RPBE//rev-vdW-DF2 gives O₃* → O₂* + O* on ethylbenzene-precovered Ru(0001) (1.3 molecules/nm²) (1.59 nm² cell, PhEt: ethylbenzene) (remark: an adsorbed state may be short-lived; no saddle, as the path falls straight to the products; a reactant or product has no intact minimum) a ΔE from the separately adsorbed products to the top of the proposed path of 3.23 eV.